crystal  symmetry  method  rigidity modulus [GPa]  Young's modulus [GPa]
La5Ni2Al3  Cmcm  r2SCAN meta-GGA  21  55
Mg4CdSe5  Cmc2_1, No. 36  r2SCAN meta-GGA  17  45
SrCaYRuO6  Pc, No. 7  r2SCAN meta-GGA  73  188
Ca3InO  Pm-3m  r2SCAN meta-GGA  30  76
SrRh2Ga3  P6/mmm  r2SCAN meta-GGA  42  111
Nb2Se9  P-1  r2SCAN+rVV10  12  30
CeMn4Al8  I4/mmm, No. 139  r2SCAN meta-GGA  78  180
Cs4MgF6  R-3c, No. 167  r2SCAN+rVV10  15  38
YPt8  I4/mmm, No. 139  r2SCAN meta-GGA  76  205
Sc2CoGeSi  C2/m  r2SCAN meta-GGA  78  190
As2TeSe2  C2/m, No. 12  r2SCAN+rVV10  18  45
Ba16Sc7VMo8O48  I4/mmm, No. 139  r2SCAN+U  93  233